First-principles data

When the reaction MoCl5 → MoCl4* + Cl* at a full inhibitor layer of CF3C2H4SH (bound by CF3C2H4SH + OH* → C3H4SF3* + H2O; 2.7 per nm²) on non-crystalline Al2O3 with 7.2 surface OH groups per square nanometer (cell footprint 1.11 nm², gas pressure set to 10 Pa) is calculated with transition-state theory on rev-vdW-DF2//r2SCAN+rVV10 (remark: not checked against measurements; a product has no bond to the surface, and might desorb; a surface atom is drawn up, over an unknown barrier; from a constrained structure, not a true saddle; one patch of a glass that a learned potential made; other bonds change too; the product can fall back, so it assumes a further step that takes 1 s; the slab has a lower form; with estimated vibrations), the log10 of the net turnover frequency in s⁻¹ at 250 °C, neglecting competing reactions is -2.3, the log10 of the net turnover frequency in s⁻¹ at 400 °C, neglecting competing reactions is -3.7 and the log10 of the net turnover frequency in s⁻¹ at 550 °C, neglecting competing reactions is -5.6. When the reaction Mo(C6H6)2 → C12H11Mo* + H* (by C-H scission, on the surface's metal atoms) at a full inhibitor layer of butanethiol (bound by BuSH → C4H9S* + ½ H2; 5.6 per nm²), less one molecule per cell, on bare TiN(100) (1.78 nm² cell, gas at 10 Pa) is calculated with transition-state theory on optB88-vdW//r2SCAN+rVV10 (remark: not checked against measurements; a spectator ligand has slipped on or left its metal; a structure isn't fully relaxed; assumes that the H is carried off; no saddle was found; other bonds change too; the inhibitors move aside, over an unknown barrier; the products lie above the transition state; the reference layer relaxed to a lower form; with estimated vibrations), the log10 of the net turnover frequency in s⁻¹ at 150 °C, neglecting competing reactions is -34.0, the log10 of the net turnover frequency in s⁻¹ at 250 °C, neglecting competing reactions is -27.5 and the log10 of the net turnover frequency in s⁻¹ at 350 °C, neglecting competing reactions is -23.1. When the reaction [C6H17N2Si]* + Hf(OtBu)4 → OtBu* + [C6H17N2Si]Hf(OtBu)3* (Hf(OtBu)4 = tetrakis(tert-butoxo)hafnium) at a full inhibitor layer of bis(dimethylamino)dimethylsilane (bound by SiMe2(NMe2)2 → SiC6H17N2* + ½ H2; 1.9 per nm²), less one molecule per cell, on clean ruthenium (0001) surface (cell footprint 1.57 nm², gas pressure set to 10 Pa) is calculated with transition-state theory on optB88-vdW//r2SCAN+rVV10 (remark: not checked against measurements; from a constrained structure, not a true saddle; the final products' energy is unknown; with estimated vibrations), the log10 of the net turnover frequency in s⁻¹ at 150 °C, neglecting competing reactions is -24.8, the log10 of the net turnover frequency in s⁻¹ at 250 °C, neglecting competing reactions is -19.3 and the log10 of the net turnover frequency in s⁻¹ at 350 °C, neglecting competing reactions is -17.0. We ran transition-state theory on HSE06-D3(BJ)//r2SCAN+rVV10 on the reaction Ru(EtCp)2 → C14H17Ru* + H* (by C-H scission; Ru(EtCp)2 = bis(ethylcyclopentadienyl)ruthenium) at a full inhibitor layer of butanethiol (bound by BuSH + OH* → C4H9S* + H2O; 5.7 per nm²) on wurtzite-type CoO(0001) surface with a bridging OH coverage of 5.7 nm⁻² (model of the native oxide of Co) (cell footprint 1.40 nm², gas pressure set to 10 Pa) (remark: not checked against measurements; from a constrained structure, not a true saddle; the final products' energy is unknown; with estimated vibrations) and found that its log10 of the net turnover frequency in s⁻¹ at 150 °C, neglecting competing reactions is -75.9, its log10 of the net turnover frequency in s⁻¹ at 250 °C, neglecting competing reactions is -61.6 and its log10 of the net turnover frequency in s⁻¹ at 350 °C, neglecting competing reactions is -51.9. When the reaction Mo(CO)6 → Mo(CO)5* + CO* at a full inhibitor layer of HCOOH (bound by HCOOH → CHO2* + ½ H2; 7.2 per nm²) on clean molybdenum (110) surface (cell footprint 1.54 nm², gas pressure set to 10 Pa) is calculated with transition-state theory on optB88-vdW//r2SCAN+rVV10 (remark: not checked against measurements; the inhibitors move aside, over an unknown barrier; with estimated vibrations), the log10 of the net turnover frequency in s⁻¹ at 150 °C, neglecting competing reactions is -35.9, the log10 of the net turnover frequency in s⁻¹ at 250 °C, neglecting competing reactions is -29.8 and the log10 of the net turnover frequency in s⁻¹ at 350 °C, neglecting competing reactions is -25.5. We ran transition-state theory on r2SCAN+rVV10 on the reaction HfI4 → HfI3* + I* on clean tungsten (110) surface (cell footprint 1.13 nm², gas pressure set to 10 Pa) (remark: this method missed its lab check on sticking probabilities; other bonds change too; the product can fall back, so it assumes a further step that takes 1 s) and found that its log10 of the net turnover frequency in s⁻¹ at 150 °C, neglecting competing reactions is -0.4, its log10 of the net turnover frequency in s⁻¹ at 250 °C, neglecting competing reactions is -0.3, its log10 of the net turnover frequency in s⁻¹ at 350 °C, neglecting competing reactions is -0.3 and its log10 of the net turnover frequency in s⁻¹ at 450 °C, neglecting competing reactions is -0.3. We ran transition-state theory on rev-vdW-DF2//r2SCAN+rVV10 on the reaction Si(nPr)Cl3 → SiC3H7Cl2* + Cl* (Si(nPr)Cl3 = trichloro(propyl)silane) on clean copper (111) surface (cell footprint 0.88 nm², gas pressure set to 10 Pa) (remark: this method missed its lab check on sticking probabilities; with estimated vibrations) and found that its log10 of the net turnover frequency in s⁻¹ at 150 °C, neglecting competing reactions is -6.2, its log10 of the net turnover frequency in s⁻¹ at 250 °C, neglecting competing reactions is -5.1, its log10 of the net turnover frequency in s⁻¹ at 350 °C, neglecting competing reactions is -5.2 and its log10 of the net turnover frequency in s⁻¹ at 450 °C, neglecting competing reactions is -6.2. We ran transition-state theory on ωB97M-V//r2SCAN+rVV10 on the reaction O-H* + Ru(dmpd)2 → O-Ru(dmpd)* + Hdmpd (Ru(dmpd)2 = bis(2,4-dimethylpentadienyl)ruthenium) on non-crystalline SiO2 with 4.1 surface OH groups per square nanometer (cell footprint 1.45 nm², gas pressure set to 10 Pa) (remark: r2SCAN+rVV10 missed its lab check on sticking probabilities; a higher saddle may lie on the way; a lower path may exist; one patch of a glass that a learned potential made; the saddle may be that of another motion; the slab has a lower form) and found that its log10 of the net turnover frequency in s⁻¹ at 150 °C, neglecting competing reactions is -6.1, its log10 of the net turnover frequency in s⁻¹ at 250 °C, neglecting competing reactions is -3.8, its log10 of the net turnover frequency in s⁻¹ at 350 °C, neglecting competing reactions is -3.4 and its log10 of the net turnover frequency in s⁻¹ at 450 °C, neglecting competing reactions is -3.1. When the reaction N-H* + Ru(EtCp)2 → N-Ru(EtCp)* + EtCpH (Ru(EtCp)2 = bis(ethylcyclopentadienyl)ruthenium) at a full inhibitor layer of acetic acid (bound by AcOH + NH2* → C2H3O2* + NH3; 4.3 per nm²) on a-Si3N4 with an areal density of 4.3 per nm² for NH2 and 4.3 per nm² for NH (cell footprint 1.16 nm², gas pressure set to 10 Pa) is calculated with transition-state theory on ωB97M-V//r2SCAN+rVV10 (remark: not checked against measurements; a spectator ligand has slipped on or left its metal; its edge-sharing tetrahedra may be unusually reactive; one patch of a glass that a learned potential made; the slab has a lower form; with estimated vibrations), the log10 of the net turnover frequency in s⁻¹ at 150 °C, neglecting competing reactions is -30.3, the log10 of the net turnover frequency in s⁻¹ at 250 °C, neglecting competing reactions is -24.8 and the log10 of the net turnover frequency in s⁻¹ at 350 °C, neglecting competing reactions is -21.1. When the reaction [C11H19O2]* + HfCl4 → Cl* + [C11H19O2]HfCl3* at a full inhibitor layer of 2,2,6,6-tetramethyl-3,5-heptanedione (enol) (bound by Hthd + OH* → C11H19O2* + H2O; 1.7 per nm²) on amorphous HfO2 with 6.7 OH per nm² (1.19 nm² cell, gas at 10 Pa) is calculated with transition-state theory on ωB97M-V//r2SCAN+rVV10 (remark: not checked against measurements; an unconfirmed saddle; in the adsorbed product the ligand only bridges to the surface; one patch of a glass that a learned potential made; the product can fall back, so it assumes a further step that takes 1 s; with estimated vibrations), the log10 of the net turnover frequency in s⁻¹ at 150 °C, neglecting competing reactions is 2.9, the log10 of the net turnover frequency in s⁻¹ at 250 °C, neglecting competing reactions is -0.2 and the log10 of the net turnover frequency in s⁻¹ at 350 °C, neglecting competing reactions is -2.3. We ran transition-state theory on optB88-vdW//r2SCAN+rVV10 on the reaction O-H* + Hf(NMe2)4 → O-Hf(NMe2)3* + HNMe2 (Hf(NMe2)4 = tetrakis(dimethylamido)hafnium) at a full inhibitor layer of (dimethylamino)trimethylsilane (bound by SiMe3(NMe2) + H* → SiC3H9* + C2H7N; 3.0 per nm²) on hydroxylated m-ZrO2(-111) slab carrying 4.5 bridging OH per nm² (cell footprint 1.33 nm², gas pressure set to 10 Pa) (remark: not checked against measurements; from a constrained structure, not a true saddle; the final products' energy is unknown; with estimated vibrations) and found that its log10 of the net turnover frequency in s⁻¹ at 150 °C, neglecting competing reactions is -45.9, its log10 of the net turnover frequency in s⁻¹ at 250 °C, neglecting competing reactions is -38.7 and its log10 of the net turnover frequency in s⁻¹ at 350 °C, neglecting competing reactions is -33.8. We ran transition-state theory on r2SCAN+rVV10 on the reaction O-H* + MoOCl4 → O-MoOCl3* + HCl on non-crystalline Ta2O5 with 4.7 surface OH groups per square nanometer (cell footprint 1.27 nm², gas pressure set to 10 Pa) (remark: this method missed its lab check on sticking probabilities; a lower path may exist; a proton moves first, over the path's highest saddle; includes a surface proton's move; one patch of a glass that a learned potential made; other bonds change too; the slab has a lower form) and found that its log10 of the net turnover frequency in s⁻¹ at 150 °C, neglecting competing reactions is 4.2, its log10 of the net turnover frequency in s⁻¹ at 250 °C, neglecting competing reactions is 4.2, its log10 of the net turnover frequency in s⁻¹ at 350 °C, neglecting competing reactions is 4.1 and its log10 of the net turnover frequency in s⁻¹ at 450 °C, neglecting competing reactions is 4.1.